How well do first-principles methods describe Ti2O(PO4)2·H2O (P21)?

### Density
| source | value | notes |
|---|---|---|
| r²SCAN | 3.09 g/cm³ | calculated |
| experiment | 3.13 g/cm³ | X-ray density |
| experiment | 3.1 g/cm³ | - |